Simulation summary

Q: What does r2SCAN+rVV10//rev-vdW-DF2 give for the reaction Ta(N(CH3)2)5(NH2)* → Ta(N(CH3)2)5* + NH2* on N-terminated ε-TaN(10-11) (remark: this method puts whole depositions too far uphill)?
A: The ΔrE for separately adsorbed species is -1.35 eV.

Q: What does r2SCAN+rVV10 give for antipolar orthorhombic (Pbca) HfO2 with Y on 6.25% of the cation sites, compensating vacancies on 1.56% of the O sites and uncompensated vacancies on 3.12% of the O sites (stress-free, one quasi-random Hf30Y2O61 cell)?
A: The effective number of nearest neighbors of Y is 6.9, the mean bond length at Y sites is 2.283 Å, the effective number of nearest neighbors of Hf is 6.4, the mean bond length at Hf sites is 2.123 Å, the effective number of nearest neighbors of O is 3.4 and the mean bond length at O sites is 2.129 Å.